DFT results

Formula & Space group & System & Theory & Remark & Result \\
\hline
AuRhO2 & P63/mmc & - & hybrid DFT (HSE06) & - & computed lowest direct band-gap energy E$_{dir}$ 2.524 eV; isotropic shear modulus μ (Hill approximation) 60.38 GPa; E$_{VRH}$ 164.0 GPa; single-crystal elastic constant C11 271.9 GPa; single-crystal elastic constant C12 113.6 GPa; single-crystal elastic constant C13 150.4 GPa \\
ScSb$_{2}$S$_{4}$Br & C2/m & - & DFT (PBEsol) & doubtful: it relaxed to a cell whose proportions differ from the given one's by over 8% & v$_{t}$ (polycrystal) 2.032 km/s; Debye temperature from elastic constants 235.5 K \\
In$_{3}$Ga$_{3}$N$_{4}$Sb$_{2}$ & P3m1 & - & DFT (r2SCAN) & - & average volume per atom 18.7 Å³ per atom \\
YHf2N3 & P-3m1 & +1% uniaxial strain along [0001] & mBEEF & - & average volume per atom 12.3 Å³ per atom \\